First-principles data

Compound  Symmetry  Functional  Remark  Energy of mixing from Co2Ni3Cu and Co2Ni3Ru in the P4/mmm structure [meV/atom]
Co$_{4}$Ni$_{6}$CuRu  I4/mmm  LDA  doubtful: it includes the strain energy of another functional's geometry  40.64